Calculated properties

Formula & Space group & System & Theory & Result \\
\hline
IrRhAl2 intermetallic & P4/mmm, #123 & ε_biax = -1% in the (001) plane & DFT (LDA) & lowest ω_opt(Γ) (< 0 if imaginary) 126.0 cm-1 \\
Ag3PbP7 (silver lead phosphide) & P21/m, #11 & - & DFT (LDA) & enthalpy of formation 0.0 eV/atom \\
LiRu3Si2 (lithium ruthenium silicide) & P6/mmm, #191 & - & DFT-PBEsol & density of electronic states g(E) within roughly 0.2 eV on either side of the Fermi level 1.058 states/eV per atom; spin polarization near the Fermi level 4.55 %; largest atomic spin magnetic moment 0.328 μB \\
HfWO4 (hafnium tungsten oxide) & Cmmm, #65 & same cell size and shape as HfZrO4 & DFT-PBEsol & mean NN distance 2.068 Å; mean distance d_avg of the 6 nearest atoms from the W site 2.066 Å \\